Computed values

Q: What does MACE-MPA-0 (machine-learned potential) give for the cubic MoMnFeGa (110) surface (F-43m, cubic) (6.1 Å thick layer)?
A: The surface energy is 2.0 J/m².

Q: What does GGA-PBEsol give for the (010) surface of PtNiCu3 (Imm2) (3.5 Å film)?
A: The surface energy is 2.0 J/m².

Q: What does PET-OMat-S (machine-learned potential) give for the tetragonal BaAg₂Al₂ (100) surface (P4/nmm, tetragonal) (6.9 Å thick layer)?
A: The surface energy is 0.6 J/m².

Task: estimate the r²SCAN result for the (11-20) surface of MnCu3Al6 (P3m1) (4.1 Å film).
Answer: surface energy 1.3 J/m²

Q: What does HISS give for the hexagonal Zr₂TiN (10-10) surface (P6₃/mmc, hexagonal) (11.0 Å thick layer) (remark: doubtful: it includes the strain energy of another functional's geometry)?
A: The surface energy is 2.3 J/m².

Task: estimate the TM result for the (100) surface of BPSe4 (I-4) (5.6 Å film).
Answer: surface energy 0.3 J/m²

Task: estimate the r²SCAN+SOC result for the tetragonal Li₂TlAsS₄ (100) surface (I-42m, tetragonal) (6.6 Å thick layer) (remark: doubtful: it includes the strain energy of another functional's geometry).
Answer: surface energy 0.3 J/m²

Task: estimate the MACE-MPA-0 (machine-learned potential) result for the tetragonal TiGeO₄ (100) surface (I-4m2, tetragonal) (7.4 Å thick layer).
Answer: surface energy 0.7 J/m²

Q: What does AM05 give for the (110) surface of TiCoNiCu (P4mm) (4.2 Å film) (remark: doubtful: it includes the strain energy of another functional's geometry)?
A: The surface energy is 2.3 J/m².

Task: estimate the PET-OMat-S (machine-learned potential) result for the orthorhombic trimanganese silicide (100) surface (Pmmn, orthorhombic) (10.2 Å thick layer).
Answer: surface energy 1.8 J/m²

Q: What does r²SCAN+D3(BJ) give for the (001) surface of Ca2CdO3 (Immm) (15.0 Å film)?
A: The surface energy is 1.9 J/m².

Q: What does r²SCAN+SOC give for the tetragonal HfTiAuCu (110) surface (P4mm, tetragonal) (4.6 Å thick layer) (remark: doubtful: it includes the strain energy of another functional's geometry)?
A: The surface energy is 1.8 J/m².

Q: What does GGA-PBEsol give for the hexagonal ordered HfAs₀.₅P₀.₅ (11-20) surface (P6₃/mmc, hexagonal) (9.2 Å thick layer)?
A: The surface energy is 1.9 J/m².

Task: estimate the BEEF-vdW result for the (010) surface of RuCo5Al6 (Cmmm) (18.1 Å film) (remark: doubtful: it includes the strain energy of another functional's geometry).
Answer: surface energy 2.4 J/m²

Q: What does PET-MAD-S 1.6 (machine-learned potential) give for the tetragonal TlHF₂ (100) surface (I4/mcm, tetragonal) (8.8 Å thick layer)?
A: The surface energy is 0.2 J/m².

Q: What does HSE give for the tetragonal Rb₂SrSnTe₄ (001) surface (I-42m, tetragonal) (15.9 Å thick layer)?
A: The surface energy is 0.4 J/m².

Q: What does GGA-PBEsol give for the monoclinic Pb₅SnS₆ (010) surface (C2/m, monoclinic) (12.5 Å thick layer)?
A: The surface energy is 0.4 J/m².

Task: estimate the LDA result for the hexagonal MgYAl (10-10) surface (P-62m, hexagonal) (6.3 Å thick layer) (remark: doubtful: it includes the strain energy of another functional's geometry).
Answer: surface energy 1.4 J/m²

Q: What does r²SCAN give for the monoclinic tantalum dioxide (001) surface (P2₁/c, monoclinic) (10.1 Å thick layer)?
A: The surface energy is 1.0 J/m².

Task: estimate the r²SCAN result for the (11-20) surface of In4PAsSb2 (P3m1) (11.0 Å film).
Answer: surface energy 0.4 J/m²

Task: estimate the GGA-PBEsol result for the monoclinic ordered Sc₂S₀.₅Te₂.₅ (100) surface (C2/m, monoclinic) (8.4 Å thick layer).
Answer: surface energy 0.3 J/m²

Task: estimate the GGA-PBEsol result for the orthorhombic BeHgS₂ (100) surface (Pmn2₁, orthorhombic) (5.5 Å thick layer).
Answer: surface energy 0.4 J/m²

Task: estimate the GGA-PBEsol result for the (001) surface of KFeCl4 (P21/c) (14.6 Å film).
Answer: surface energy 0.0 J/m²

Task: estimate the PET-OMAD-S (machine-learned potential) result for the hexagonal KBaSb (10-10) surface (P6₃/mmc, hexagonal) (10.3 Å thick layer).
Answer: surface energy 0.7 J/m²

Q: What does r²SCAN give for the tetragonal Ti₂PtSi₂ (100) surface (P4/mbm, tetragonal) (12.4 Å thick layer)?
A: The surface energy is 2.1 J/m².

Task: estimate the r²SCAN+SOC result for the rhombohedral Mg₄Pt₂PdAu (10-10) surface (R-3m, rhombohedral) (3.9 Å thick layer) (remark: doubtful: it includes the strain energy of another functional's geometry).
Answer: surface energy 1.4 J/m²

Task: estimate the HSE result for the trigonal AgCu₃Al₂ (11-20) surface (P3m1, trigonal) (8.2 Å thick layer) (remark: doubtful: it includes the strain energy of another functional's geometry).
Answer: surface energy 1.1 J/m²

Task: estimate the GGA-PBEsol result for the hexagonal La₂Pd₂SiAs (11-20) surface (P-6m2, hexagonal) (10.7 Å thick layer).
Answer: surface energy 1.4 J/m²

Task: estimate the HISS result for the tetragonal GaAl₄As₂Sb₃ (100) surface (I-4m2, tetragonal) (8.4 Å thick layer) (remark: doubtful: it includes the strain energy of another functional's geometry).
Answer: surface energy 0.7 J/m²

Task: estimate the r²SCAN result for the monoclinic Cs₂NaVO₄ (010) surface (P2₁/m, monoclinic) (9.2 Å thick layer).
Answer: surface energy 0.4 J/m²

Task: estimate the HSE result for the tetragonal RuAl₈ (110) surface (I4/mmm, tetragonal) (11.9 Å thick layer) (remark: doubtful: it includes the strain energy of another functional's geometry).
Answer: surface energy 1.1 J/m²

Task: estimate the GGA-PBEsol result for the trigonal Ni₂AuCuSn₄ (10-10) surface (P-3m1, trigonal) (3.5 Å thick layer).
Answer: surface energy 1.0 J/m²